DFT results

Q: What does r2SCAN+rVV10 give for Al2GaP3 (space group Cc)?
A: The ΔEf is -0.65 eV atom⁻¹.

Q: What does DFT (r2SCAN) give for Ni3LaGe2 (space group Imma)?
A: The V/N is 15.7 Å³/atom.

Q: What does r2SCAN+rVV10 give for BiLuTe3 (space group R-3m)?
A: The V/N is 34.1 Å³/atom.

Task: estimate the DFT (r2SCAN) result for Rh3Fe3Si2 (space group Pmmm).
Answer: density 8.77 g/cm3, energy above the convex hull of competing phases 119 meV per atom, cohesive energy Ec 5.38 eV atom⁻¹ and N(EF) 0.42 per eV per atom

Q: What does DFT (r2SCAN) give for the TiHfCN(10-14) surface (space group R3m) (remark: on the second side of (10−14), O next to Hf, H to C)?
A: The dissociative chemisorption energy of H2O with fragments on neighbouring sites at the r²SCAN level is -1.55 eV.

Q: What does DFT (r2SCAN) give for the Zr3Tl2Se6(0 0 1) surface (space group C2/m)?
A: The electron work function is 2.66 eV.

Task: estimate the DFT (r2SCAN) result for ordered CuIn0.5Al0.5SeS (space group P1).
Answer: shear modulus 29 GPa and tensile modulus 77 GPa

Task: estimate the r2SCAN+U result for WMnCa2O6 (space group P21/c).
Answer: shear modulus 70 GPa and tensile modulus 180 GPa

Task: estimate the hybrid DFT (HSE06) result for Zn2GeTe4 (space group I-42m).
Answer: calculated bandgap 1.11 eV

Q: What does DFT (r2SCAN) give for V16OSe15 (space group Fmm2)?
A: The density is 5.85 g/cm3, the energy above the convex hull of competing phases is 63 meV per atom and the cohesive energy Ec is 4.68 eV atom⁻¹.

Task: estimate the r2SCAN+rVV10 result for In9Co2Ba (space group P6/mmm).
Answer: bulk modulus K 68 GPa

Q: What does r2SCAN+rVV10 give for the rubidium lithium molybdate(1 1 -3) surface (space group Cc)?
A: The E_surf is 0.45 J/m².